- rhombohedral tellurium(VI) oxide (TeO3) in R-3c, +3% [0001] uniaxial strain: M06-SX calculated minimum direct band gap 3.154 eV
- LaMnBiO6 in P312: PET-OMat-S (machine-learned potential) (remark: not the ground state; without LO-TO splitting) top zone-centre optical mode 600 cm⁻¹
- rhombohedral LuInB2O6 in R-3: r²SCAN CBM effective mass 0.55 mₑ
- trigonal Mg2YAs2 in P-3m1: r²SCAN incompressibility 71 GPa